{"compound": "CuZn₂V₂O₈", "space_group": "P1̄", "method": "Boltzmann equation in the hybrid HSE06", "remark": "without scattering by spins", "anisotropy factor κ_lat(max)/κ_lat(min) at T = 300 K from the BTE with the HSE06 hybrid functional": 1.98, "smallest principal value of the HSE06 BTE lattice thermal conductivity tensor at 300 K [W/(m·K)]": 3.63, "average lattice thermal conductivity at 300 K (HSE06) [W/(m·K)]": 5.53}
{"compound": "K₃SmO₃", "space_group": "Imma", "method": "r2SCAN meta-GGA", "volumetric mass density [g/cm^3]": 3.59, "energy relative to the most stable decomposition products [meV per atom]": 57}
{"compound": "(111) Hf₆In₂N surface", "space_group": "Fm3̄m", "method": "r2SCAN meta-GGA", "E_surf [J/m^2]": 1.6}
{"compound": "SrYScTe₄", "space_group": "P2/m", "method": "r²SCAN+rVV10", "max. AOFM for longitudinal acoustic waves [10⁻¹⁵ s³/kg]": 65.37, "largest Brillouin scattering figure of merit n⁷p²/ρv [10⁻⁹ m² s/kg]": 2121, "mean refractive index change per unit pressure [10⁻³ per GPa]": 38.49, "maximum stress-optic constant C [per TPa]": 27.31}
{"compound": "(001) LaCuS₂ surface", "space_group": "P2₁/c", "method": "r2SCAN meta-GGA", "E_surf [J/m^2]": 0.6}
{"compound": "Pd₂Se₃", "space_group": "Pmmn", "method": "r²SCAN+rVV10", "volumetric mass density [g/cm^3]": 6.30, "energy relative to the most stable decomposition products [meV per atom]": 35, "crystal binding energy relative to isolated atoms [eV atom⁻¹]": 3.69}
{"compound": "Na₆MgBr₈", "space_group": "Fm3̄m", "method": "HSE06 hybrid DFT", "magnetic moment [μB per atom]": 0.0}
{"compound": "chalcopyrite LISe", "space_group": "I4̄2d", "system": "temperature: 300, mass of: Li, mass: 63.5", "method": "Boltzmann equation in the hybrid HSE06, with Li's mass set to 63.5", "average lattice thermal conductivity at 300 K from the Boltzmann transport equation (HSE06, mass of one element changed) [W/(m·K)]": 4.82, "lattice thermal conductivity along the most conductive direction at 300 K from the Boltzmann transport equation (HSE06, atomic mass of one element changed) [W/(m·K)]": 5.87, "HSE06 Boltzmann-transport lattice thermal conductivity κ_l along the poorest-conducting direction at 300 K after mass substitution on one element [W/(m·K)]": 4.30, "HSE06 BTE anisotropy factor of κ_lat (max/min over directions) at T = 300 K with the mass of one atomic species changed": 1.37, "HSE06-BTE mean phonon thermal conductivity κ_ph at 300 K with no isotope disorder and the mass of one element substituted [W/(m·K)]": 4.92, "HSE06-BTE average phonon linewidth normalized by frequency at 300 K with mass substitution on one element [%]": 1.38}
{"compound": "ordered CuCd₀.₅Zn₁.₅GaS₄", "space_group": "P1", "method": "r2SCAN meta-GGA", "volumetric mass density [g/cm^3]": 4.37, "energy relative to the most stable decomposition products [meV per atom]": 15, "crystal binding energy relative to isolated atoms [eV atom⁻¹]": 3.47}
{"compound": "PrIrIn₂", "space_group": "Cmcm", "method": "r2SCAN meta-GGA", "mean atomic volume [Å^3/atom]": 23}
{"compound": "Zr₂CuSb₃", "space_group": "P2₁/m", "method": "r²SCAN+rVV10", "G [GPa]": 48, "Young's modulus of elasticity [GPa]": 122}
{"compound": "Pr₃Nd₂Te₆", "space_group": "C2/m", "method": "rev-vdW-DF2", "remark": "4f moments left out", "magnetic moment [μB per atom]": 0.0}